DFT results

hexagonal TiB2 (#191), AlB2-type crystal, [10-10] tensile test, cell otherwise free to relax | r²SCAN | tensile stress (true) at 1% extension: 6.37 GPa | tensile stress (true) at 2.5% extension: 15.2 GPa | tensile stress (true) at 5% extension: 28.4 GPa | tensile stress (true) at 7.5% extension: 39.2 GPa | tensile stress (true) at 10% extension: 47.4 GPa | tensile stress (true) at 12.5% extension: 52.8 GPa
m-HfO2, defect pair of a Nb dopant on a Hf site and a S dopant on an O site, charge 0, spin 1/2, on the O site with 3 Hf at a mean 2.08 Å, about C1 symmetry, nucleus: Nb with 6 O at 2.09 to 2.23 Å and 1 S at 2.31 Å, part of the defect and with the most spin | r2SCAN on HSE06 geometries (remark: transition-metal guests' couplings missed their lab check; the orbital term is left out, and may be large; in a test radical the isotropic part was over 25% off the all-electron value) | dipolar ⁹³Nb hyperfine coupling T (A∥ = A_iso + 2T): -79.6 MHz
NiSi(010) surface step SiH2C(CH3)(NCH3)2(ad) → SiHC(CH3)(NCH3)2(ad) + H(ad) (Ni/Si-terminated, cell edges b < a < c) | harmonic transition-state theory on optB88-vdW//rev-vdW-DF2 (remark: the same calculation in rev-vdW-DF2 missed its lab check on barriers) | log10(k_f/s⁻¹) at 200 °C: 8.9 | log10(k_f/s⁻¹) at 300 °C: 9.7 | log10(k_f/s⁻¹) at 400 °C: 10.3 | log10 of the reverse rate constant in s⁻¹ at 300 °C, per site at unit coverages: 8.8
a free-standing (110) film of 6 cation layers cut from rutile (P42/mnm) TiO2, 2×1 cell, bare, doped with 1 Zr for Ti per 38 Å² cell, dopants in the outermost cation layer | LDA on r2SCAN+rVV10 geometries (remark: the same calculation in r2SCAN+rVV10 missed its lab check) | segregation energy from the film's middle (negative if favorable): 0.046 eV per Zr
reaction Ru(CH3C(O)CC(CH3)O)(acac)* → Ru(acac)* + CH3C(O)CC(CH3)O* on Al-terminated RuAl(100), acac: acetylacetonate | harmonic transition-state theory on optB88-vdW//rev-vdW-DF2 (remark: the same calculation in rev-vdW-DF2 missed its lab check on barriers) | log10(k_f/s⁻¹) at 200 °C: 0.9 | log10(k_f/s⁻¹) at 300 °C: 3.2 | log10(k_f/s⁻¹) at 400 °C: 4.8 | log10 of the reverse rate constant in s⁻¹ at 300 °C, per site at unit coverages: 5.8
distorted cubic TaN(100) without adsorbates, N atom (in C2H6N; bonded to 2 C, and to Ta of the surface) of reacted Sn(NMe2)4 (split into C6H18N3Sn (on Ta) and C2H6N (on Ta)), areal coverage of 0.65 per square nanometer | r2SCAN ΔSCF on r2SCAN+rVV10 geometries (remark: its lab check passed, but had no case like this; the thin slab distorts; the surface is metastable, as it has a lower form; the slab is probably too thin, so it may be 0.4 eV off; other products may be lower) | E_B(N 1s) (E_F = 0, calibrated to one experimental line): 398.27 eV | XPS chemical shift of N 1s from the substrate component: -0.15 eV | N 1s initial-state shift vs. the substrate line: -1.15 eV | N 1s XPS shift due to final-state effects, measured from the substrate's own peak: 1.00 eV
H-terminated Ge(111), reaction SiCl2(g) + H* → SiHCl2* (insertion in a surface bond) at a surface Ge atom, 1.25 nm² slab cell | HSE06-D3(BJ)//r2SCAN+rVV10 (remark: not checked against measurements) | E_ads before reaction (negative = bound): -0.67 eV | ΔE_rxn from the separated reactants to the product: -2.25 eV
atomic Cl adsorbed on Si-terminated CoSi2(111) precovered with 2.7 Me-amd per nm², 1.49 nm² cell, Me-amd: N,N'-dimethylacetamidinate | rev-vdW-DF2 (remark: this method missed its lab check on clean surfaces; the layer rearranges into a lower form than its reference; the layer has a lower arrangement that the search missed) | binding energy to the surface (negative if bound): -3.74 eV
RhCl(PF3)2 adsorbed on CH3-precovered Rh(211) with 7.9 CH3 per nm², simulation cell of 1.78 nm² in the surface plane | rev-vdW-DF2 (remark: the layer rearranges into a higher form than its reference, and a lower one may exist; a pose with a barely broken bond is lower; an adsorbed state may be short-lived; the search may have missed a lower arrangement of the layer) | minimum Rh-Rh bond length between adsorbate and surface: 2.64 Å | shortest Cl-Rh distance (adsorbate Cl, surface Rh): 2.46 Å | shortest P-Rh distance (adsorbate P, surface Rh): 2.17 Å | Rh-Cl bond length of the adsorbed species: 2.40 Å | longest rhodium-phosphorus bond length in the adsorbate: 2.97 Å | longest fluorine-phosphorus bond length in the adsorbate: 1.60 Å
GaN, defect pair of a Ca dopant on a Ga site and interstitial Li, ground-state structure at each charge state q | DD-r2SCAN (remark: not checked against measurements) | relaxation volume ΔV_rel of the 0 charge state: 15.6 Å3 | strain derivative of the formation energy in charge state 0 under tensile biaxial strain in the (001) plane: -355 meV/% | minimum ∂E_form/∂ε over orientations, uniaxial tension along [100] with lateral relaxation, charge state 0: -123 meV/% | dE_f/dε for uniaxial stress ∥ [100] (ε > 0 in tension, q = 0, max. over orientations): -113 meV/%
defect complex of an oxygen vacancy and an added hydrogen atom near the a-ZrO2/a-Al2O3 heterointerface, 0.6 Å into the a-ZrO2 from interface 1 | HSE (remark: one site in one model; the passivant doesn't stay bonded at the defect; a nearby site is lower; a lower state of another sort isn't counted; includes a wider rearrangement of the stack; its depth differs with its charge; this method missed its lab check) | E(+3/+1) − E_V, with E_V of amorphous ZrO2: 2.99 eV
Ge (Fd-3m) with Mg on 3.12% of the Ge sites (1.4×10²¹ cm⁻³), periodic array of neutral dopants, at the undoped r2SCAN lattice, no spin-orbit coupling, conduction band edge taken at L | HSE06 on r2SCAN geometries (remark: not checked against measurements) | ΔE of the lowest split CBM level (doped minus undoped): 0.060 eV | spectral weight of the lowest level of the split conduction band edge: 71 % | doping-induced shift of the second-lowest level of the split conduction band edge: 0.510 eV | unfolding weight of the second CBM sublevel in order of increasing energy: 13 %
polar o-HfO2 co-doped on the cation sublattice with Sc (6.25%) and W (3.12%), mechanically free, single SQS configuration Hf29Sc2WO64, uniform polarization flip, spacer layers turn polar and polar layers turn into spacers | GGA-PBEsol (remark: not checked against measurements) | E_reversed − E_initial (dopants fixed in place): 1.3 meV per formula unit | spontaneous polarisation along c, taken as half the switched charge: 54.1 μC/cm2
amorphous Ga-Zn-O with Ga:Zn = 5:1, O atom (bonded to 3 Ga; 2.96 Å from the defect) at an O vacancy (charge +2; the missing O was bonded to 3 Ga; nearest metals Ga at 1.9 Å, Ga at 2.6 Å, Ga at 2.8 Å, Ga at 3.0 Å and Ga at 3.0 Å) | r²SCAN (remark: such values missed their lab check; a learned potential made the glass; includes a lasting rearrangement of the glass) | ¹⁷O quadrupole coupling C_Q (eQV_zz/h): 4.37 MHz | EFG asymmetry parameter η: 0.58
TiCl4 adsorbed on the Al-terminated (110) face of Al3Ti after preadsorption of 7.1 CH3 species per nm², simulation cell of 1.4 nm² in the surface plane | r2SCAN+rVV10//rev-vdW-DF2 (remark: the same calculation in rev-vdW-DF2 missed its lab check on clean surfaces; the layer has a lower arrangement that the search missed; the layer is metastable) | binding energy to the surface (negative if bound): -0.36 eV
amorphous In-Ga-O with In:Ga = 1:2, O atom (bonded to 2 In and 2 Ga; 3.91 Å from the defect) at interstitial H (charge -1; as a hydroxyl; nearest metals Ga at 2.4 Å, Ga at 2.5 Å, Ga at 2.7 Å, Ga at 2.8 Å and In at 3.2 Å) | r²SCAN (remark: not checked against measurements; a learned potential made the glass; it may ionize in a larger cell; metals trap two of the electrons, and in HSE06 such forms are almost never as stable as charge +1; without the cell's charged background, about 0.2 eV higher per unit of positive charge; with the core hole its sign may differ) | initial-state O 1s core-level shift (CLS) from the mean O binding energy in the defect-free film: 0.37 eV | defect-induced initial-state shift in the O 1s binding energy of the same atom: 0.01 eV